Computed values

rhombohedral BiAlO$_{3}$ (R3c)
functional: HSEsol
theoretical minimum direct energy gap: 4.200 eV

trigonal ZrSi$_{3}$O$_{8}$ (P3m1)
functional: GGA-PBE
theoretical minimum direct energy gap: 4.560 eV